Calculated properties

crystal & symmetry & case & functional & cell volume per atom [Å³ per atom] \\
\hline
Ga$_{2}$Al$_{2}$P$_{3}$As & Pm, no. 6 & +1.2% biaxial strain in the (100) plane & PBE+D3(BJ) & 21.5 \\
Sc$_{2}$GeSiO$_{7}$ & Cm, no. 8 & +2.4% biaxial strain in the (010) plane & PBE & 12.6 \\
Sn2NO & R-3m & - & PBEsol & 15.0 \\
Sn2TaNb3Ge4Sb2 & I4mm & - & WC & 19.1 \\